DFT results

- one Cu atom on free-standing pristine monolayer 1H-NbS2, at the transition state for passing through: rev-vdW-DF2 energy penalty for distorting the sheet 3.63 eV
- gaseous MoCl5(OiPr): PBE0-D3(BJ) shortest center-to-ligand Mo-Cl distance 2.287 Å, maximum Mo-Cl distance between the central atom and its ligands 2.331 Å, r(Mo-O) between the central atom and the ligand 1.789 Å, q(Mo) of the central atom, IAO 1.40 e, QTAIM atomic charge q(Mo) at the central atom 2.45 e
- hexagonal Ru in #194, substitutional-interstitial Al-C pair (Al on the Ru site), 96-site supercell, pair separation 3.33 Å, 3 common host neighbors, C coordinated by 6 Ru: PBEsol on rescaled r2SCAN geometries (remark: not checked against measurements; the interaction reaches far, so further shells and periodic images may matter) binding energy Eb (positive values indicate an attractive interaction) 0.170 eV
- free-standing HfO2 slab (parent phase: polar orthorhombic Pca21, orientation: (111), cation layers: 8), unpassivated film, lattice optimized in the film plane, pre-relaxation areas, c is the polar axis: r2SCAN on r2SCAN+rVV10 geometries (remark: not checked against measurements; includes the effect of the field from its faces' net charge) slab energy in excess of the bulk crystal divided by the total area of both surfaces 1.607 J/m², energy above the bulk monoclinic (P21/c) polymorph 343.3 meV per cation
- P at the Σ13 (431) symmetric tilt grain boundary about [-111] in bcc Mo, solute concentration at the boundary of 1 atom/1.01 nm²: r²SCAN (remark: this method missed its lab check) segregation energy at the most stable site, relative to a substitutional site in bulk Mo (negative = favorable segregation) -1.50 eV
- TaCl5 on 4H-SiC(0001) terminated by one OH group per surface Si atom, molecular adsorbate, areal density 1.02 nm⁻²: r2SCAN+rVV10 (remark: not checked against measurements; an idealized termination) Ead (negative values indicate attraction to the surface) -0.47 eV
- amorphous Ga-Zn oxide (Ga:Zn = 1:1), O atom (bonded to 2 Ga and 1 Zn; 3.11 Å from the defect) at interstitial H (charge +1; as a hydroxyl; nearest metals Ga at 2.3 Å, Zn at 2.3 Å, Ga at 2.4 Å, Ga at 2.6 Å and Zn at 2.8 Å): r²SCAN (remark: not checked against measurements; a learned potential made the glass; without the cell's charged background, about 0.2 eV higher per unit of positive charge; with the core hole its sign may differ) initial-state O 1s core-level binding energy shift relative to the O average in the defect-free film 0.08 eV, initial-state O 1s core-level binding energy shift relative to the same atom in the defect-free structure 0.12 eV
- gas-phase dissociative electron attachment e⁻ + Ru(allyl)Cl(CO)3 → Ru(allyl)(CO)3 + Cl⁻: PBE0-D3(BJ)//ωB97X-D3(BJ) (remark: not checked against measurements) thermochemical threshold Eth(0 K) -0.10 eV
- HCl on Co/Si-terminated CoSi(100) with 16.2 preadsorbed Si atoms per nm², in-plane cell area 1.17 nm²: rev-vdW-DF2 (remark: this method missed its lab check on clean surfaces; the surface itself rearranges; the layer rearranges into a lower form than its reference; the layer is metastable; it binds differently on the clean surface) adsorption energy difference from the bare surface (positive if weaker) -0.23 eV
- β-Si3N4(0001) with 6.0 Si-H and 6.0 NH per nm², reaction Si-H* + SiMe3(NMe2) → Si-NMe2* + SiHMe3 (SiMe3(NMe2) = (dimethylamino)trimethylsilane), 1.50 nm² cell, gas at 10 Pa: transition-state theory on optB88-vdW//r2SCAN+rVV10 (remark: r2SCAN+rVV10 missed its lab check on sticking probabilities; with estimated vibrations) log10 of the site-normalized net reaction rate in s⁻¹ at 150 °C, with competing channels neglected -22.4, log10 of the site-normalized net reaction rate in s⁻¹ at 250 °C, with competing channels neglected -18.8, log10 of the site-normalized net reaction rate in s⁻¹ at 350 °C, with competing channels neglected -16.3, log10 of the site-normalized net reaction rate in s⁻¹ at 450 °C, with competing channels neglected -14.4
- gaseous GeMe(OH)⁺, doublet, cation of: hydroxo(methyl)germanium: ωB97X-D3(BJ) energy of zero-point vibrations 1.338 eV, lowest harmonic wavenumber ν̃_min 39 cm^-1, highest harmonic frequency ω_max 3826 cm^-1
- bixbyite In2O3 in Ia-3, Ga on In's site, S6-symmetric In site, neutral: r²SCAN nearest-neighbor Ga–O distance (6 O atoms) 2.05 Å, longitudinal force constant ΦL(Ga–O) for the 6 O atoms nearest to Ga 1.6 eV/Å²
- non-crystalline SiCN hydrogenated to 39 at.% H (cell formula Si36N22C28H54), reaction Si-N + HBr → Si-Br + H-N of one molecule with one Si-N bond, attack at Si bearing 1 N and 3 C, one 1.77 Å bond chosen as representative, leaving N attached to 3 Si with its other bonds 113° and 119° from it: rev-vdW-DF2 on r2SCAN+rVV10 geometries (remark: not checked against measurements; the glass is a bond-switching model; the molecule is no longer intact at the start) initial-state energy (molecule next to the bond) referenced to the free gas and the bare glass -0.48 eV
- amorphous mixed oxide of indium, gallium and zinc in the atomic proportions 4:2:3, O atom (neighbours Ga at 1.88 Å (which has 4 O), In at 2.05 Å (5 O), In at 2.06 Å (5 O); 2.43 Å from the defect) at an O vacancy (charge 0; the missing O was bonded to 3 In and 1 Zn; nearest metals Zn at 1.8 Å, In at 2.1 Å, In at 2.6 Å, In at 2.7 Å and Ga at 3.1 Å), spectrum broadened by 1 eV, photon energies calibrated using the experimental ZnO peak: r2SCAN with half a core hole (remark: not checked against measurements; a learned potential made the glass) absolute height of the 1st of 5 peaks in the oxygen K-edge absorption spectrum 0.69 Mb, absolute height of the 2nd of 5 peaks in the oxygen K-edge absorption spectrum 0.88 Mb, O K-edge NEXAFS cross section at the 3rd of 5 maxima 0.83 Mb, O K-edge XAS peak cross-section (peak 4 of 5) 0.85 Mb, O K-edge XAS peak cross-section (peak 5 of 5) 0.64 Mb
- solid-state HfI4, chain-type crystal, SG C2/c, 4 f.u./primitive cell: r2SCAN+rVV10//rev-vdW-DF2 (remark: the same calculation in rev-vdW-DF2 missed its lab check on differences between like compounds; melting and decomposition are ignored; the crystal's vibrations may need more k-points) base-10 logarithm of the vapor pressure in Pa at 25 °C -3.7, base-10 logarithm of the vapor pressure in Pa at 150 °C 1.8, base-10 logarithm of the vapor pressure in Pa at 200 °C 3.1, base-10 logarithm of the vapor pressure in Pa at 250 °C 4.2, sublimation temperature T_sub at a vapour pressure of 1 mmHg 435 K
- bare W(110), reaction [C4H7O]* + MoOCl4 → Cl* + [C4H7O]MoOCl3* at a full inhibitor layer of butanal (bound by butanal → C4H7O* + ½ H2; 4.0 per nm²), 1.48 nm² cell, gas at 10 Pa: transition-state theory on r2SCAN+rVV10 (remark: not checked against measurements; from a constrained structure, not a true saddle; the top may be a constrained point on the way into the layer; with estimated vibrations) base-10 logarithm of the reverse rate coefficient in s⁻¹ at 400 °C 7.9
- Y3ReB7 in Cmcm, r2SCAN structure, axes a < c < b: HSE06 areal ballistic conductance for transport normal to the (111) plane 0.243 ×10¹⁵ S/m²
- the gas-phase dissociative electron attachment e⁻ + Mo(NtBu)(NH2) → Mo(NH2)⁻ + NtBu: ωB97M-V//ωB97X-D3(BJ) (remark: not checked against measurements) thermochemical threshold Eth(0 K) 3.94 eV
- a-InGaZnO4 at a low density of 4.75 g/cm³, O atom (bonded to 2 In and 2 Zn; 3.12 Å from the defect) at interstitial H (charge -1; as H on metal; nearest metals In at 1.9 Å, In at 2.1 Å, In at 2.8 Å, In at 2.8 Å and Zn at 2.9 Å): r²SCAN (remark: such values missed their lab check; a learned potential made the glass; the structure isn't a minimum in HSE06; usually not the lowest form at this charge; the sign means little, as η is near 1) C_Q(¹⁷O) 2.11 MHz, EFG asymmetry parameter η 0.97
- Ge(100)-(2×1):H with H–Ge–Ge–H dimers, C atom (in C6H18HfN3; bonded to 3 H and N; one of 6 alike) of the adsorbed product of the step Ge-H* + Hf(NMe2)4 → Ge-Hf(NMe2)3* + HNMe2, surface concentration Γ = 0.78 nm⁻²: r2SCAN on r2SCAN+rVV10 geometries (remark: the product may have lower forms) ground-state Bader charge of C 0.41 e, Bader charge of C with the core hole (hole charge included) -0.74 e, Bader electron gain ΔN of the adsorbate in response to core ionization (overestimates the transferred charge) 0.16, full span of initial-state C 1s XPS shifts within the set of like atoms (highest − lowest) 0.22 eV
- free-standing (110) slab of tetragonal (P42/nmc) Hf0.5Zr0.5O2 with 6 cation layers, indexed on a 3.6 × 3.6 × 5.2 Å cell, Hf and Zr in alternate planes, with 1 × (3 O replaced by 2 N) on each face per 26 Å² cell: HSE06 on r2SCAN+rVV10 geometries (remark: not checked against measurements; the film left that phase as it relaxed, and what it became depends on the search; the k-mesh can miss a band edge) surface ionization potential on the side where the vacuum level lies higher 7.54 eV, E_vac − E_VBM at the surface with the lower E_vac 7.49 eV, electron affinity χ on the side with the higher vacuum level 3.08 eV, electron affinity of the surface with the lower vacuum level 3.02 eV, computed bandgap energy (counting any surface states) 4.47 eV
- EtCpH adsorbed on Ru/Si-terminated CsCl-type RuSi(110), EtCpH: 1-ethylcyclopentadiene: rev-vdW-DF2 zero-point energy change on adsorption (ΔZPE) 0.02 eV, net adsorbate charge (Bader partitioning of the electron density) -0.22 e, Δφ on adsorption at 0.97 nm² per adsorbate -1.11 eV, largest harmonic frequency of the adsorbed species 3092 cm^-1
- reaction AlH3(N(CH3)3)* → AlH2(N(CH3)3)* + H* on Ir(111) precovered with 11.6 Al per nm², in-plane cell area 1.03 nm²: harmonic transition-state theory on optB88-vdW//rev-vdW-DF2 (remark: the same calculation in rev-vdW-DF2 missed its lab check on clean surfaces' barriers; the surface itself rearranges; an adsorbed state may be short-lived; the search may have missed a lower arrangement of the layer; no saddle, as the path falls straight to the products; may be too fast, as any rise to the separated fragments isn't counted) lg(k_fwd/s⁻¹) at 200 °C 13.0, lg(k_fwd/s⁻¹) at 300 °C 13.1, lg(k_fwd/s⁻¹) at 400 °C 13.1
- amorphous In-Zn oxide (In:Zn = 1:2), O atom (bonded to 1 In and 2 Zn; to 2 In and 2 Zn without the defect; 3.82 Å from the defect) at an O vacancy holding two H (charge +2; as one H on metal and a hydroxyl; the missing O was bonded to 2 In and 2 Zn; nearest metals Zn at 2.0 Å, In at 2.1 Å, In at 2.6 Å, Zn at 3.0 Å and Zn at 3.0 Å): r²SCAN (remark: such values missed their lab check; a learned potential made the glass) C_Q(¹⁷O) 2.45 MHz, EFG asymmetry parameter η 0.18